We ran r2SCAN ΔSCF on HSE06 geometries on the mean line of the regular Si atoms inside the 4H-SiC in a stack of SiO2 on 4H-SiC(0001) and (000-1) (remark: one small model of the interface) and found that its BE(Si 2p) from the valence-band edge EV of 4H-SiC after calibration against a single measured line is 99.57 eV.

We ran r2SCAN ΔSCF on HSE06 geometries on the mean line of the regular Si atoms inside the Si in a stack of SiO2 on (111) silicon (model 2) (remark: one small model of the interface) and found that its BE(Si 2p) from the valence-band edge EV of Si after calibration against a single measured line is 99.30 eV.

When the mean line of the regular Si atoms inside the amorphous SiO2 in a stack of relaxed Si0.75Ge0.25(001) capped with SiO2 is calculated with r2SCAN ΔSCF on HSE06 geometries (remark: one small model of the interface; the alloy is an ordered stand-in; includes this model's interface dipole), the Si 2p line position on the binding-energy scale (Si0.75Ge0.25 VBM at zero, calibrated to one measured line) is 103.84 eV.

We ran r2SCAN ΔSCF on a Si atom (bonded to 4 O at 1.61 to 1.65 Å; 2.7 Å into the amorphous SiO2 from the electrode's outer plane) in a stack of a-SiO2 between two Ru(0001) contacts (1.1 extra O/nm²) (remark: atoms' shifts narrowly missed their lab check; one small model of the interface; the oxide's binding energies are probably too high) and found that its Fermi-level-referenced Si 2p binding energy (calibrated with one measured line) is 102.02 eV.

When the mean line of the regular Si atoms inside the Si in a stack of HfO2/SiO2/(001) Si heterostructure is calculated with r2SCAN ΔSCF on HSE06 geometries (remark: one small model of the interface), the BE(Si 2p) from the valence-band edge EV of Si after calibration against a single measured line is 99.28 eV.

When the mean line of the regular Si atoms inside the Si in a stack of Al2O3/SiO2 on Si(001) is calculated with r2SCAN ΔSCF on HSE06 geometries (remark: one small model of the interface), the BE(Si 2p) from the valence-band edge EV of Si after calibration against a single measured line is 99.29 eV.

We ran r2SCAN ΔSCF on HSE06 geometries on the mean line of the regular Si atoms inside the Si in a stack of Si(001) with an overlayer of Si2N2O (remark: one small model of the interface) and found that its BE(Si 2p) from the valence-band edge EV of Si after calibration against a single measured line is 99.30 eV.

When the mean line of the regular Si atoms inside the amorphous SiO2 in a stack of SiO2 on the polar faces of GaN is calculated with PBEsol ΔSCF on HSE06 geometries (remark: one small model of the interface), the Si 2p line position on the binding-energy scale (GaN VBM at zero, calibrated to one measured line) is 101.28 eV.

When a Si atom (bonded to 5 O at 1.63 to 1.81 Å; bonded to the added O; 3.8 Å into the amorphous SiO2 from the electrode's outer plane) at interstitial O (2.0 Å into the amorphous SiO2 from the electrode's outer plane) in a stack of TiN(001)/a-HfO2/a-SiO2/TiN(001) with 1.7 nm⁻² of excess O is calculated with r2SCAN ΔSCF (remark: atoms' shifts narrowly missed their lab check; one small model of the interface; the oxide's binding energies are probably too high), the Fermi-level-referenced Si 2p binding energy (calibrated with one measured line) is 102.97 eV.

When a Si atom (bonded to 3 O at 1.61 to 1.69 Å and 1 Si at 2.39 Å; 2.6 Å into the amorphous SiO2 from the electrode's outer plane) in a stack of a-SiO2 between two W(110) contacts (1.8 extra O/nm²) is calculated with LAK ΔSCF on r2SCAN geometries (remark: atoms' shifts narrowly missed their lab check; one small model of the interface; the stack has a lower, rebuilt form; the oxide's binding energies are probably too high), the Fermi-level-referenced Si 2p binding energy (calibrated with one measured line) is 102.22 eV.

When a Si atom (bonded to 4 O at 1.61 to 1.62 Å; 5.3 Å into the amorphous SiO2 from the electrode's outer plane) in a stack of a-SiO2 between two Mo(110) contacts (1.8 extra O/nm²) is calculated with PBEsol ΔSCF on r2SCAN geometries (remark: atoms' shifts narrowly missed their lab check; one small model of the interface; the stack has a lower, rebuilt form; the oxide's binding energies are probably too high), the Fermi-level-referenced Si 2p binding energy (calibrated with one measured line) is 103.41 eV.

We ran HSE06 ΔSCF on the mean line of the regular Si atoms inside the amorphous SiO2 in a stack of a-Hf0.5Zr0.5O2 on a-SiO2 (remark: one small model of the interface) and found that its Si 2p binding energy relative to the valence band maximum of amorphous Hf0.5Zr0.5O2, calibrated to one measured peak is 100.14 eV.